Simulation summary

1. MgCd2Sn2Se5 [R3m]: rMS-RPBEl formation energy -0.52 eV per atom
2. Ga2AlN2P [P3m1]: vdW-DF-cx formation energy -0.54 eV per atom
3. Ba2TiCuN [P4/mmm]: PBEsol formation energy -0.23 eV per atom
4. BaCdSe2O6 [R-3]: LDA formation energy -1.53 eV per atom